DFT results

Formula; Symmetry; Case; Method; Remark; Result
fluorine at the coincidence-lattice interface of iridium (111) with the (0001) face of β-phase Si3N4; -; one solute atom per 1.60 nm², matched at 25:3 surface cells, rotated by 30°, Si3N4 strained by 3.2% and 3.2%; PBEsol; "the same calculation in r2SCAN missed its lab check; an idealized interface, with no sites tried inside the Si3N4; the fracture surfaces are metastable"; Rice-Wang embrittlement energy per solute atom, signed negative for embrittlers and positive for cohesion enhancers, solute ending up on the Ir fracture surface 0.12 eV
amorphous oxide of In and Ga in the atomic ratio 1:1; -; O atom (bonded to 1 In and 3 Ga at 1.94 to 2.18 Å), defect-free, quenched sample 6; r2SCAN with semicore states; "such values missed their lab check; a learned potential made the glass"; C_Q(¹⁷O) 2.19 MHz
six-coordinate site of α-AlF3(01-12); -; reaction Al* + F* + NH3(g) → Al(NH2)* + HF(g) at a top Al atom (originally bonded to 6 F), 1.92 nm² cell; r2SCAN+rVV10; not checked against measurements; energy of reaction for ligand uptake 0.50 eV
AuAl2 (purple plague); Fm-3m; suspended (100)-oriented film, 1.7 nm in thickness,, 11 atomic layers, both faces Al-terminated, 300 K, current along [001]; RPBE on rescaled r2SCAN geometries; not checked against measurements; "Sharvin conductance per width G_Sh/W at a Fermi-level offset of -0.2 eV 18.1 G₀/nm; Sharvin conductance per width G_Sh/W at a Fermi-level offset of -0.1 eV 18.4 G₀/nm; Sharvin conductance per width G_Sh/W at a Fermi-level offset of +0.1 eV 16.7 G₀/nm; Sharvin conductance per width G_Sh/W at a Fermi-level offset of +0.2 eV 16.2 G₀/nm"
amorphous oxide of Ga and Zn in the atomic ratio 5:1; -; "O atom (bonded to 3 Ga; 3.70 Å from the defect) at interstitial H (charge +1; as a hydroxyl; nearest metals Ga at 2.3 Å, Ga at 2.5 Å, Zn at 2.6 Å, Ga at 2.6 Å and Zn at 3.1 Å)"; r²SCAN; "such values missed their lab check; a learned potential made the glass"; "C_Q(¹⁷O) 5.71 MHz; asymmetry parameter η of the electric field gradient tensor 0.27"
amorphous oxide of In and Ga in the atomic ratio 3:1; -; "O atom (bonded to 3 In and 1 Ga; to 2 In and 1 Ga without the defect; 3.79 Å from the defect) at an O vacancy holding one H (charge +1; as H on metal; the missing O was bonded to 3 In and 1 Ga; nearest metals In at 2.1 Å, Ga at 2.2 Å, In at 2.2 Å, In at 2.5 Å and In at 3.4 Å)"; LAK on r2SCAN geometries; "such values missed their lab check; a learned potential made the glass; the sign means little, as η is near 1"; C_Q(¹⁷O) -3.17 MHz
gaseous tin tetrachloride (SnCl4); -; "Cl atom (bonded to Sn; one of 4 alike), isolated molecule"; all-electron r2SCAN ΔSCF on r2SCAN+rVV10 geometries; -; Cl 2p3/2 core-electron binding energy shift (ΔCEBE) relative to Cl bound to H in an isolated HCl molecule -1.07 eV
monoclinic HfO2(001) on amorphous SiO2; -; "interstitial H (charge +1; 0.5 Å into the amorphous SiO2 from the interface; nearest its centre are H at 0.0 Å, O at 1.0 Å and O at 2.2 Å) in a stack"; PBEsol on HSE06 geometries; "atoms' shifts narrowly missed their lab check; one small model of the interface"; "defect-induced O 1s core-level binding-energy shift without final-state effects, for an individual atom 1.0 Å from the defect centre 1.85 eV; defect-induced O 1s core-level binding-energy shift without final-state effects, for an individual atom 2.2 Å from the defect centre 0.55 eV; defect-induced O 1s core-level binding-energy shift without final-state effects, for an individual atom 2.4 Å from the defect centre 0.54 eV; defect-induced O 1s core-level binding-energy shift without final-state effects, for an individual atom 2.5 Å from the defect centre 0.30 eV; defect-induced Hf 4f core-level binding-energy shift without final-state effects, for an individual atom 2.7 Å from the defect centre 0.93 eV; defect-induced O 1s core-level binding-energy shift without final-state effects, for an individual atom 2.7 Å from the defect centre 0.50 eV"
bare Ru(0001); -; band of the up-and-down vibration of H bonded to three Ru (one mode per cell) at the reacting site after the step NMe2* → MeN=CH2* + H* (earlier: NMe2 is adsorbed alone), 1.0 nm² cell; rev-vdW-DF2; "not checked against measurements; the product may have lower forms"; per-cell infrared absorption intensity for light polarized normal to the surface 0.0 km/mol
α-quartz silica; -; substitutional N impurity at the O site adjacent to a substitutional Al impurity at the Si site (NO–AlSi), in its lowest form at each charge; DD-r2SCAN; "the pair may not be bound; the supercell may bias an open shell's anisotropy; not checked against measurements"; "algebraically smallest eigenvalue of P_ij, the elastic dipole tensor, in the -1 charge state with E_F at the valence-band edge (positive if the crystal expands) 1.0 eV; middle principal elastic dipole moment at charge -1, Fermi level at VBM (sign convention: positive expands the crystal) 1.7 eV; highest principal component of the elastic dipole tensor, P_max (charge state -1, Fermi level at the valence band maximum, positive for expansion of the host) 5.6 eV"
4H-SiC; P63mc; Si on C's site next to Si on C's site, 4H polytype, charge 0, Cs symmetry; PBEsol at r2SCAN's lattice; -; mean separation of the defect's silicon atom from 4 neighbouring silicon atoms 2.158 Å
reaction SiH3CH3* → CH3* + SiH3* on Co/Si-terminated CoSi(100) precovered with 6.8 CH3 per nm²; -; 1.17 nm² cell; rev-vdW-DF2; the layer rearranges into a higher form than its reference, and a lower one may exist; "r(C···Si) of the scissile bond in the transition structure 2.72 Å; abs(ν_imag) at the TS, rigid slab 92 cm^-1; Bader charge on the adsorbate in the transition state (net) -0.35 e; ΔZPE‡ (forward) -0.01 eV"
amorphous InGaZnO_x (In/Ga/Zn molar ratio 4/2/3); -; "O atom (neighbours Ga at 1.85 Å (which has 4 O), In at 2.14 Å (6 O), In at 2.26 Å (6 O); 2.76 Å from the defect) at an O vacancy with one H 2.8 Å away (charge 0; as H on metal; the missing O was bonded to 2 In and 1 Ga; the metals nearest to the vacant site are Ga at 1.8 Å, Ga at 2.3 Å, In at 2.4 Å, Zn at 2.5 Å and In at 2.9 Å)"; HSE06 on r2SCAN geometries; "a learned potential made the glass; it may ionize in a larger cell; this form is never the stable one in HSE06"; "s contribution to the local spin moment in the PAW sphere 0.004 electrons; atomic p spin population (PAW sphere) 0.029 electrons"
EtSH adsorbed on bare tetragonal SrTiO3(001), TiO2-ended; -; coverage 0.83 per nm², intact; ωB97M-V//r2SCAN+rVV10; "not checked against measurements; the real surface's reconstruction is left out"; electronic adsorption energy ΔE_ads, exothermic negative -1.07 eV
rock-salt MgO with 2 B on Mg sites and 2 N on O sites in a 16-formula-unit supercell; -; lowest arrangement found, stress-free, space group Cc, pseudocubic axes a ≤ b ≤ c; r2SCAN+rVV10; "not checked against measurements; the rock-salt cell is probably only metastable; includes local shifts around the defects"; "average a-axis polar displacement of magnesium atoms 0.059 Å; average polar displacement of Mg along b 0.000 Å; average polar shift of Mg in the c direction 0.066 Å; ionic contribution to the polarization based on formal charges 36.7 μC/cm2"
H/Ge(111) at a coverage of one H on every top-layer Ge atom; -; etch step (*Ge)SiH2(OH) + HF(g) + H2O(g) → *GeH + H2O(g) + SiH2F(OH)(g) (HF breaking the last Si-Ge back bond, with H2O as the proton's relay), 1.25 nm² cell; HSE06-D3(BJ)//r2SCAN+rVV10 with a ωB97M-V cluster correction; not checked against measurements; "energy of co-adsorption of both molecules prior to reaction (exothermic negative) -0.86 eV; overall reaction energy (isolated reactants to isolated products) -1.10 eV; ΔE (separated reactants → adsorbed products) -1.57 eV; desorption energy E_des of both gas-phase products 0.47 eV"
bare GaN(10-10); -; ordered monolayer of the carboxylic acid C12H24O2 (R-COOH → RCOO* + H*, R = undecyl, H* on a surface anion), 2.43 molecules per nm², 2 per cell; rev-vdW-DF2; this kind of calculation missed its lab check; monolayer thickness (top atom of the uncoated surface to top atom of the molecules, excluding H) 8.3 Å
H-terminated Si(100)-(2×1) (one H per dimer atom); -; "band of the bend of CH bonded to two C and Ru (the 5th highest in wavenumber of 5 such; one mode per cell) at the reacting site after the step Si-H* + Ru(EtCp)(dmpd) → Si-Ru(EtCp)* + Hdmpd (dmpd = 2,4-dimethylpentadienyl), 1.2 nm² cell"; r2SCAN+rVV10; the product may have lower forms; "harmonic normal-mode frequency 801 cm^-1; harmonic frequency ω of the deuterated analog (D for H) 620 cm^-1"
the reaction Ti(C6H6)2* → Ti(cyclo[CCHCHCHCHCH])(C6H6)* + H* on Si-terminated C54-TiSi2(111) precovered with 5.5 I per nm²; -; 1.82 nm² cell; r2SCAN+rVV10//rev-vdW-DF2; "the same calculation in rev-vdW-DF2 missed its lab check on clean surfaces' barriers; the barrier may be too low, as DFT didn't follow the whole path; any barrier to entering the layer is left out"; apparent activation energy relative to the gas-phase reactant -0.53 eV
polar orthorhombic (Pca21) ZrO2; -; (011) film at -2% biaxial strain, uniform polarization reversal with the polar and spacer layers swapping roles; r2SCAN+rVV10; "this method missed its lab check; real films switch at far lower fields"; "intrinsic coercive field for forward switching, from the steepest slope of the energy path 9.8 MV/cm; intrinsic coercive field for backward switching, from the steepest slope of the energy path 9.7 MV/cm"
La2Si2O7 glass; -; reaction Si-O + HCl → Si-Cl + H-O of one molecule with one Si-O bond, at one 1.61 Å bond picked for a low transition state, with the attacked Si bonded to 4 O, and the leaving O to 1 Si and 2 La at angles of 99° and 109° to the bond; rev-vdW-DF2 on r2SCAN+rVV10 geometries; "the same calculation in r2SCAN+rVV10 missed its lab check on reaction energies; a learned potential made the glass; other bonds change too; the search is unsure in glasses with a metal; the molecule falls apart with no barrier; the attacked bond doesn't fully break; includes a lasting rearrangement of the glass"; ΔE_rxn (vs. free molecule + empty glass, negative = favourable) 0.29 eV
O-deficient, Sc-doped monoclinic Hf0.75Zr0.25O2 (P21/c), 6.25% of cation sites holding Sc and 1.56% of O sites empty for charge neutrality; -; stress-free, one quasi-random Hf23Zr7Sc2O63 cell; HSE06 on r2SCAN+rVV10 geometries; not checked against measurements; total energy relative to the ferroelectric orthorhombic phase (Pca21) -68.4 meV per formula unit
amorphous HfO2 on an amorphous In2O3 substrate; -; "Hf atom (bonded to 6 O at 2.00 to 2.20 Å; 3.0 Å from the defect's centre; 0.5 Å into the amorphous HfO2 from the interface) at an O vacancy with added N (charge +5; 0.4 Å into the amorphous In2O3 from the interface) in a stack"; r2SCAN ΔSCF on HSE06 geometries; "atoms' shifts narrowly missed their lab check; one small model of the interface; includes a wider rearrangement of the stack; an unsure alignment; atoms move off their sites; the passivant doesn't stay bonded at the defect; a lower structure may be missing; the frozen core made Hf's shifts 21% too large in test molecules"; Hf 4f CLS vs. the same atom with the defect absent 0.18 eV
BN (boron nitride); F-43m; substitutional Mg impurity at the B site (MgB), charge +1, 2 unpaired electrons; r2SCAN + T-matrix; "not checked against measurements; the defect's scattering is probably a little low; a charged defect's resonance can depend on the cell's size; leaves out scattering by the defect's spin or reorientation; rough, as its spin state depends on the k-points; sensitive to a small gap between the defect's levels"; frequency of the lowest phonon-scattering resonance, sharp or broad, determined from scattering phase shifts 8.7 THz